DFT results

nickel monoaluminide in Pm-3m, cubic, in shear on (110) along [1-10], other stresses relaxed by r²SCAN -> Ni–Ni distance for the most elongated Ni–Ni neighbor pair under 17.5% shear strain 3.179 Å, Ni–Ni distance for the most elongated Ni–Ni neighbor pair under 21% shear strain 3.250 Å, Ni–Ni distance for the most elongated Ni–Ni neighbor pair under 24.5% shear strain 3.323 Å, Ni–Ni distance for the most elongated Ni–Ni neighbor pair under 28% shear strain 3.396 Å, Ni–Ni distance for the most elongated Ni–Ni neighbor pair under 31.5% shear strain 3.471 Å, Ni–Ni distance for the most elongated Ni–Ni neighbor pair under 35% shear strain 3.545 Å